Cd2AsI (P3m1), sheet, 1 layer
functional: PBE+D3(BJ)
cleavage energy: 0.3 J/m2

Pb2HfTiO6 (Amm2, no. 38), Zr replacing Hf, 1-in-4 replacement
functional: DFT (PBE)
lattice constant a: 8.007 Å
lattice constant b: 5.821 Å
lattice constant c: 6.001 Å
mean distance from the doped site to its 6 nearest neighbours: 2.112 Å
change in volume per atom: 0.493 %

ordered Sn0.25Ge0.125Si0.625 (R3m, no. 160), neutral Sn-on-Ge antisite defect, 32 atoms per supercell
functional: DFT (PBE)
density of states within about 0.4 eV of the Fermi level: 0.052 states/eV per atom

Mn2FeCoPd2Ni10 (I4/mmm, no. 139)
functional: PET-OMat-S (machine-learned potential)
energy of formation: -0.1 eV/atom

ordered Ga0.75Al0.25As (P3m1, no. 156)
functional: DFT (PBE)
lattice constant a: 4.063 Å
lattice constant c: 13.36 Å

MgCo2O4 (Cmcm, no. 63)
functional: r2SCAN+rVV10
volume: 8 Å³/atom

InGa3Te2Se2 (P3m1, no. 156), As replacing Se (site 1 of 2), As doping level: 12.5%
functional: PBE+D3(BJ)
lattice constant a: 4.000 Å
lattice constant c: 16.03 Å
mean distance from the doped site to its 3 nearest neighbours: 2.480 Å
change in volume per atom: -1.387 %

ScGaO3 (R3c, no. 161), Ti replacing Sc, 1-in-8 replacement
functional: DFT (PBEsol)
net spin moment of the cell: 0.925 μB
largest spin moment on one atom: 0.761 μB

MgO (Fm-3m), (001) surface, 4.2 Å film
functional: DFT (PBE)
surface energy: 0.9 J/m2
observed: surface energy = 1.15 J/m² ((001) face, extrapolated to 0 K)

TaC(110) surface (F-43m, no. 216), film thickness 10.1 Å
functional: DFT-LDA
density of states within about 0.2 eV of the Fermi level: 0.434 states/eV per atom

ordered MoSi0.5Ge0.5, (100)-oriented slab, ~10 Å thick, outermost Mo replaced by V
functional: r2SCAN meta-GGA
calculated band gap: 0.0 eV

NaBa3N (P63/mmc), (11-20) surface, 8.3 Å film
functional: PET-OMat-S (machine-learned potential)
surface energy: 0.1 J/m2